First-principles data

a collision-limit estimate on ωB97M-V//PBE0-D3(BJ) gives the gas-phase reaction [AlH2(SH)]2 → 2 AlH2(SH) (remark: not checked against measurements) a log10 of an upper bound on the high-pressure rate constant in s⁻¹ (200 °C) of 2.0, a log10 of an upper bound on the high-pressure rate constant in s⁻¹ (300 °C) of 5.0 and a log10 of an upper bound on the high-pressure rate constant in s⁻¹ (400 °C) of 7.0.
a collision-limit estimate on ωB97M-V//PBE0-D3(BJ) predicts that the gas-phase reaction AsBr → As + Br (remark: not checked against measurements) has a log10 of an upper bound on the high-pressure rate constant in s⁻¹ (200 °C) of -12.9, a log10 of an upper bound on the high-pressure rate constant in s⁻¹ (300 °C) of -8.1 and a log10 of an upper bound on the high-pressure rate constant in s⁻¹ (400 °C) of -4.8.
a collision-limit estimate on PBE0-D3(BJ) predicts that the gas-phase reaction SiMe3Et → SiMe3 + Et (remark: not checked against measurements) has a log10 of an upper bound on the high-pressure rate constant in s⁻¹ (200 °C) of -19.0, a log10 of an upper bound on the high-pressure rate constant in s⁻¹ (300 °C) of -12.3 and a log10 of an upper bound on the high-pressure rate constant in s⁻¹ (400 °C) of -7.5.
a collision-limit estimate on PBE0-D3(BJ) gives the gas-phase reaction Zr(NiPr2)(OMe)3 → Zr(OMe)3 + NiPr2 (remark: not checked against measurements) a log10 of an upper bound on the high-pressure rate constant in s⁻¹ (200 °C) of -17.5, a log10 of an upper bound on the high-pressure rate constant in s⁻¹ (300 °C) of -10.9 and a log10 of an upper bound on the high-pressure rate constant in s⁻¹ (400 °C) of -6.2.
a collision-limit estimate on CCSD(T)//PBE0-D3(BJ) predicts that the gas-phase reaction Sn(SH)4 → Sn(SH)3 + SH (remark: not checked against measurements) has a log10 of an upper bound on the high-pressure rate constant in s⁻¹ (200 °C) of -13.0, a log10 of an upper bound on the high-pressure rate constant in s⁻¹ (300 °C) of -7.6 and a log10 of an upper bound on the high-pressure rate constant in s⁻¹ (400 °C) of -3.8.
a collision-limit estimate on PBE0-D3(BJ) predicts that the gas-phase reaction GeMe3(acac) → GeMe3 + acac (acac: acetylacetonato) (remark: not checked against measurements) has a log10 of an upper bound on the high-pressure rate constant in s⁻¹ (200 °C) of -14.4, a log10 of an upper bound on the high-pressure rate constant in s⁻¹ (300 °C) of -8.4 and a log10 of an upper bound on the high-pressure rate constant in s⁻¹ (400 °C) of -4.1.
a collision-limit estimate on PBE0-D3(BJ) gives the gas-phase reaction BH3(NHMe2) → BH3 + HNMe2 (remark: not checked against measurements) a log10 of an upper bound on the high-pressure rate constant in s⁻¹ (200 °C) of 0.4, a log10 of an upper bound on the high-pressure rate constant in s⁻¹ (300 °C) of 3.4 and a log10 of an upper bound on the high-pressure rate constant in s⁻¹ (400 °C) of 5.6.
a collision-limit estimate on PBE0-D3(BJ) predicts that the gas-phase reaction Ga(SiCl3)Cl2 → GaCl2 + SiCl3 (remark: not checked against measurements) has a log10 of an upper bound on the high-pressure rate constant in s⁻¹ (200 °C) of -10.6, a log10 of an upper bound on the high-pressure rate constant in s⁻¹ (300 °C) of -5.4 and a log10 of an upper bound on the high-pressure rate constant in s⁻¹ (400 °C) of -1.8.
a collision-limit estimate on ωB97M(2)//PBE0-D3(BJ) predicts that the gas-phase reaction GeCl3Br → GeCl3 + Br (remark: not checked against measurements) has a log10 of an upper bound on the high-pressure rate constant in s⁻¹ (200 °C) of -17.8, a log10 of an upper bound on the high-pressure rate constant in s⁻¹ (300 °C) of -11.7 and a log10 of an upper bound on the high-pressure rate constant in s⁻¹ (400 °C) of -7.5.
a collision-limit estimate on ωB97M-V//PBE0-D3(BJ) predicts that the gas-phase reaction [Sn(NEt2)2]2 → 2 Sn(NEt2)2 (remark: not checked against measurements) has a log10 of an upper bound on the high-pressure rate constant in s⁻¹ (200 °C) of 6.0, a log10 of an upper bound on the high-pressure rate constant in s⁻¹ (300 °C) of 8.6 and a log10 of an upper bound on the high-pressure rate constant in s⁻¹ (400 °C) of 10.3.
a collision-limit estimate on CCSD(T)//PBE0-D3(BJ) gives the gas-phase reaction HfF4(AsH3) → HfF4 + AsH3 (remark: not checked against measurements; at the collision or kT/h limit) a log10 of an upper bound on the high-pressure rate constant in s⁻¹ (200 °C) of 13.0.
a collision-limit estimate on ωB97M(2)//PBE0-D3(BJ) predicts that the gas-phase reaction BMe2(iBu) → BMe2 + iBu (remark: not checked against measurements) has a log10 of an upper bound on the high-pressure rate constant in s⁻¹ (200 °C) of -26.8, a log10 of an upper bound on the high-pressure rate constant in s⁻¹ (300 °C) of -18.6 and a log10 of an upper bound on the high-pressure rate constant in s⁻¹ (400 °C) of -12.8.